Task: estimate the r2SCAN meta-GGA result for an O-site vacancy paired with a Ba-on-Hf substitution in m-hafnium(IV) oxide (charge 0, on the O site with 3 Hf at 2.04 to 2.14 Å).
Answer: Bader charge of O (one atom 2.9 Å from the defect's centre) -1.32 e, Bader charge of Hf (one atom 2.9 Å from the defect's centre) 2.58 e, Bader charge of O (one atom 3.0 Å from the defect's centre) -1.32 e, Bader charge of O (one atom 3.1 Å from the defect's centre) -1.37 e, Bader charge of O (one atom 3.4 Å from the defect's centre) -1.33 e and Bader charge of O (one atom 3.5 Å from the defect's centre) -1.33 e